Calculated properties

## zinc blende InP, P_In–P_In, charge -1, spin 1/2, about C1 symmetry, nucleus: P with 2 P at 2.23 to 2.24 Å, part of the defect and with the most spin
HSE06 results
remark: this charge is never the stable one
net spin on the atom (in its Voronoi cell): 0.400 electrons
net s spin on the atom (in its PAW sphere): 0.030 electrons
net p spin on the atom (in its PAW sphere): 0.214 electrons
net d spin on the atom (in its PAW sphere): 0.003 electrons

## baddeleyite-type HfO2, W_Hf–La_Hf, charge -1, spin 1, about C1 symmetry, nucleus: Hf with 7 O at 2.04 to 2.24 Å, 3.38 Å from the atom with the most spin
HSE06 results
net spin on the atom (in its Voronoi cell): 0.006 electrons
net d spin on the atom (in its PAW sphere): 0.005 electrons

## rutile SnO2 in P42/mnm, S on O's site, charge +1, spin 1/2, about C2v symmetry, nucleus: Sn with 6 O at 2.06 to 2.10 Å, 3.75 Å from the atom with the most spin, mean of 2 alike
PBEsol on HSE06 geometries results
remark: this charge is never the stable one
net spin on the atom (in its Voronoi cell): -0.001 electrons

## ZrHfO4 in Pc, V_O–W_Hf, polar orthorhombic phase, Hf and Zr in alternate (001) planes, charge -1, spin 1/2, on the O site with 1 Hf and 2 Zr at a mean 2.11 Å, about C1 symmetry, nucleus: W with 5 O at 2.02 to 2.28 Å and 1 Zr at 2.81 Å, part of the defect and with the most spin
PBEsol on HSE06 geometries results
remark: this charge is never the stable one; the ground state is unsure
net spin on the atom (in its Voronoi cell): 0.692 electrons

## w-AlN, Zr_Al–S_N, charge -1, spin 1/2, about C1 symmetry, nucleus: Zr with 4 N at 2.13 to 2.50 Å and 1 S at 2.42 Å, part of the defect and with the most spin
PBEsol on HSE06 geometries results
remark: the ground state is unsure
net spin on the atom (in its Voronoi cell): 0.431 electrons

## monoclinic ZrO2 in P21/c, Y_Zr–Hf_Zr, charge +1, spin 1, about C1 symmetry, nucleus: Y with 7 O at 2.17 to 2.37 Å, part of the defect, 2.37 Å from the atom with the most spin
HSE06 results
net spin on the atom (in its Voronoi cell): -0.006 electrons
net s spin on the atom (in its PAW sphere): -0.001 electrons
net p spin on the atom (in its PAW sphere): -0.004 electrons
net d spin on the atom (in its PAW sphere): -0.009 electrons
net f spin on the atom (in its PAW sphere): 0.001 electrons

## zinc-blende GaP in F-43m, N on P's site next to Si on Ga's site, charge 0, spin 1/2, about Cs symmetry, nucleus: Ga with 4 P at 2.35 to 2.41 Å, 4.07 Å from the atom with the most spin, mean of 2 alike
HSE06 results
remark: probably depends on the cell's size
net spin on the atom (in its Voronoi cell): 0.026 electrons
net s spin on the atom (in its PAW sphere): 0.012 electrons
net p spin on the atom (in its PAW sphere): 0.010 electrons
net d spin on the atom (in its PAW sphere): 0.002 electrons

## 4H-SiC in P63mc, Ti_Si–Cl_C, 4H polytype, charge +1, spin 1, on the quasi-cubic site of C and the quasi-cubic site of Si, about Cs symmetry, nucleus: Si with 4 C at 1.87 to 1.90 Å, 4.8 Å from the atom with the most spin, mean of 2 alike
HSE06 results
remark: the ground state is unsure
net spin on the atom (in its Voronoi cell): 0.018 electrons
net s spin on the atom (in its PAW sphere): 0.003 electrons
net p spin on the atom (in its PAW sphere): 0.003 electrons
net d spin on the atom (in its PAW sphere): 0.003 electrons

## α-Al2O3 in R-3c, Ga on Al's site next to Y on Al's site, charge -1, spin 1/2, about C1 symmetry, nucleus: Ga with 4 O at 1.88 to 2.23 Å, part of the defect and with the most spin
DD-PBE0 on HSE06 geometries results
remark: this charge is never the stable one
net spin on the atom (in its Voronoi cell): 0.420 electrons

## hafnon (HfSiO4), V_O–Ti_Hf, charge -2, spin 1, about Cs symmetry, nucleus: Hf with 7 O at 2.07 to 2.27 Å, 3.28 Å from the atom with the most spin
DD-PBE0 on HSE06 geometries results
net spin on the atom (in its Voronoi cell): 0.066 electrons

## C in Fd-3m, Be on C's site next to Sn on C's site, charge -1, spin 1/2, about C3v symmetry, nucleus: Sn with 6 C at 1.93 to 2.46 Å and 1 Be at 1.96 Å, part of the defect, 1.96 Å from the atom with the most spin
PBEsol on HSE06 geometries results
net spin on the atom (in its Voronoi cell): 0.171 electrons

## diamond cubic Si in Fd-3m, Ag on Si's site, charge +1, spin 1, about Cs symmetry, nucleus: Si with 3 Si at 2.33 to 2.36 Å and 1 Ag at 2.47 Å, 4.12 Å from the atom with the most spin, mean of 2 alike
r2SCAN on HSE06 geometries results
remark: the ground state is unsure
net spin on the atom (in its Voronoi cell): 0.258 electrons

## zinc blende GaAs in F-43m, H_i–Si_Ga, charge +1, spin 1/2, about C3v symmetry, nucleus: Ga with 4 As at 2.44 to 2.46 Å, 5.88 Å from the atom with the most spin, mean of 3 alike
DD-PBE0 on HSE06 geometries results
remark: this charge is never the stable one
net spin on the atom (in its Voronoi cell): 0.013 electrons

## hexagonal La2O3 in P-3m1, point defect Ti_La, charge 0, spin 1/2, about Cs symmetry, nucleus: Ti with 4 O at 1.91 to 2.03 Å, part of the defect and with the most spin
HSE06 results
net spin on the atom (in its Voronoi cell): 0.905 electrons
net s spin on the atom (in its PAW sphere): 0.006 electrons
net p spin on the atom (in its PAW sphere): 0.005 electrons
net d spin on the atom (in its PAW sphere): 0.859 electrons

## α-quartz SiO2 in P3221, point defect Cd_Si, charge -1, spin 1/2, about C1 symmetry, nucleus: O with 1 Si at 1.57 Å and 1 Cd at 2.05 Å, 2.97 Å from the atom with the most spin
r2SCAN on HSE06 geometries results
net spin on the atom (in its Voronoi cell): 0.093 electrons

## beta-Si3N4, Mg_Si–C_Si, charge -1, spin 1/2, about C1 symmetry, nucleus: Si with 4 N at 1.68 to 1.75 Å, 3.25 Å from the atom with the most spin
r2SCAN on HSE06 geometries results
net spin on the atom (in its Voronoi cell): 0.003 electrons